Simulation summary

PBEsol predicts that AgTeSe₄(110) surface in P2/c (4.0 Å film) has a γ_surf of 0.12 J m-2.
PBEsol gives Cu₂LiSi in Fm3̄m an electronic DOS in a window of about ±0.2 eV centered on the Fermi energy of 0.220 states/eV per atom and an average electron speed at the Fermi level of 10.78 10⁵ m/s.
HSE06 gives ordered CdS₀.₄Se₀.₆(100) surface in I4̄m2 (4.2 Å film) a calculated VBM–CBM gap of 2.76 eV.
r2SCAN gives GaRbCs₂F₆(110) surface in Fm3̄m (12.9 Å film) an electron affinity (EA) of 1.13 eV.
optB88-vdW gives In₂Au₅Pd in Pbam an electronic DOS in a window of about ±0.4 eV centered on the Fermi energy of 0.352 states/eV per atom.
HSE06 predicts that CuPdSrGe₂(100) surface in I4̄m2 (8.6 Å film) has a calculated VBM–CBM gap of 0.00 eV.
PBEsol+D3(BJ)+SOC gives a 2D slab of thorium nitride iodide an electron affinity (EA) of 3.26 eV.
GAM gives a neutral vacant Ta site (8-fold site) in Mo₃Ta₄ in I4/mmm (35-atom cell, Mo-rich) (remark: doubtful: it includes the strain energy of another functional's geometry) a defect formation energy of 6.01 eV.
PBEsol predicts that MgCe6Sn in P4/mmm has a largest on-site spin moment of 0.733 μ_B.
PBEsol predicts that ZrCoGa in P-62m has a lattice parameter a of 6.878 Å, a c-axis lattice parameter of 3.309 Å, a density of 8.079 g/cm^3, a mean NN distance of 2.549 Å and an average nearest-neighbor distance around Co (CN = 6) of 2.563 Å.
r2SCAN+SOC gives Y₄C₂Te(112̄0) surface in R3̄m (9.2 Å film) an electronic DOS in a window of about ±0.2 eV centered on the Fermi energy of 0.400 states/eV per atom.
HSE06 predicts that Cd substituting for Al (site 1 of 3) in PtCuAl6 in Pmmm (1 in 24) has an electronic DOS in a window of about ±0.4 eV centered on the Fermi energy of 0.317 states/eV per atom.